Calculated properties

When the reaction H* + H* → H2(g) (recombinative desorption) at two neighbouring top atoms (Ga-H and Ga-H) on H-precovered Al0.25Ga0.75N(0001) (H on three top atoms in four, 1.04 nm² cell) is calculated with r²SCAN+rVV10 (remark: one random arrangement of the alloy), the zero-point correction to the activation barrier is -0.09 eV and the change in zero-point energy on reaction to the separated products is -0.15 eV. We ran r²SCAN-D4//ωB97X-D3(BJ) on gaseous Re(NH2) (name: amidorhenium) (remark: not checked against measurements; includes a large, rough spin-orbit shift; a structure keeps a stray imaginary mode) and found that its vertical detachment energy of the anion is 0.76 eV.